Simulation summary

AuRbO$_2$ (Cmcm, No. 63) / DD-RSH-CAM / computed bandgap 5.7 eV
GaBP$_2$ (R3m, No. 160), +1% (10-10) biaxial strain / GGA-PBEsol / atomic volume 16 Å3/atom
AlAuO$_2$ (P6$_3$/mmc, No. 194), same cell size and shape as AuRhO$_2$ / HSE06 hybrid DFT / computed bandgap 1.8 eV
Sn$_2$RbCsO$_3$ (R-3m, No. 166) / DFT-LDA (remark: doubtful) / mean clamped-ion dielectric constant 4.925 / n$_{avg}$ (long-wavelength limit, mean over directions) 2.219
TiF (R-3m, No. 166), -1% (0001) biaxial strain / r²SCAN+D3(BJ) / DOS near E$_F$ (about ±0.2 eV) 0.316 states/eV per atom / average v$_F$ 1.784 10⁵ m/s / strain energy 2.258 meV atom⁻¹ / direction-averaged in-plane stress σ$_{ip}$ (positive for tension) -2.857 GPa
NiLa$_2$ (I4/mcm, No. 140) / r2SCAN meta-GGA / ΔH$_f$ -0.1 eV atom⁻¹
Ga$_4$In$_2$PtPdLa$_2$ (C222, No. 21) / r2SCAN meta-GGA / DOS near E$_F$ (about ±0.4 eV) 0.440 states/eV per atom / highest phonon frequency at q = 0 for the cell used in the calculation 235.7 1/cm / LaPdInGa$_2$–LaPtInGa$_2$ mixing energy (I-4m2 endmembers as reference) -0.832 meV atom⁻¹
Zn$_5$CdS$_3$Te$_3$ (P3m1, No. 156) / r2SCAN meta-GGA / ΔH$_f$ -0.7 eV atom⁻¹
BaMgB2O5 (C2) / r²SCAN+D3(BJ) / ΔH$_f$ -2.9 eV atom⁻¹
In$_2$CO (R-3m, No. 166) / r2SCAN meta-GGA / lowest q = 0 optical phonon frequency ν$_{opt}$ (minus sign if imaginary) 49.64 1/cm
PbGe$_3$O$_8$ (P2/m, No. 10) / r²SCAN+rVV10 / directionally averaged hole effective mass (harmonic mean) 2.238 mₑ
GaMg$_2$LiS$_4$ (I-42m, No. 121) / r2SCAN meta-GGA / atomic volume 21 Å3/atom